Calculated properties

With PBEsol, we obtain for rhombohedral ordered Sr0.5Ba0.5F2 in R-3m, rhombohedral a me* of 0.49 m0.

With PBEsol, we obtain for tetragonal Cs2Ca2AsBi in P4mm, tetragonal a me* of 0.18 m0.